{"formula": "GaAu(011) surface", "sg": "Pnma", "xc": "r²SCAN", "remark": "on (011), next to Ga", "Ea(CO2* dissociation, r2SCAN) [eV]": 1.48, "ΔE‡_diss from CO2(g) (r²SCAN) [eV]": 1.375, "DFT-r2SCAN transition-state energy for bond cleavage in CO2 [eV]": 1.37}
{"formula": "Th3SrAs4(010) surface", "sg": "Pmmm", "xc": "r²SCAN", "remark": "on the ThAs side of (010), next to Th", "Ea(CO2* dissociation, r2SCAN) [eV]": 1.17, "EFS(CO2 dissociation, adjacent fragments, r²SCAN) [eV]": -1.05, "DFT-r2SCAN transition-state energy for bond cleavage in CO2 [eV]": -0.73}